First-principles data

## NiSi2 (Fm-3m, #225), Ru dissolved, rich limits set by the pure elements or spontaneous vacancies, ignoring other compounds
PBEsol on r2SCAN geometries results
remark: the same calculation in r2SCAN missed its lab check; this route is in doubt
equilibrium activation energy Q for diffusion via Ni vacancies in the Ni-rich limit, measured from its lowest-energy site: 6.59 eV
Q (V_Ni mechanism, equilibrium, Si-rich, from the most stable site): 5.03 eV

## Ni3Si (Pm-3m, #221), Na dissolved, rich limits set by the pure elements or spontaneous vacancies, ignoring other compounds
r2SCAN results
remark: this method missed its lab check; this route is in doubt
equilibrium activation energy Q for diffusion via Ni vacancies in the Ni-rich limit, measured from its lowest-energy site: 3.22 eV
Q (V_Ni mechanism, equilibrium, Si-rich, from the most stable site): 1.83 eV

## Ni2Si (Pnma), dissolved Mn, rich limits set by the pure elements or spontaneous vacancies, ignoring other compounds
RPBE on r2SCAN geometries results
remark: the same calculation in r2SCAN missed its lab check
equilibrium activation energy Q for diffusion via Ni vacancies in the Ni-rich limit, measured from its lowest-energy site: 3.16 eV
Q (V_Ni mechanism, equilibrium, Si-rich, from the most stable site): 1.51 eV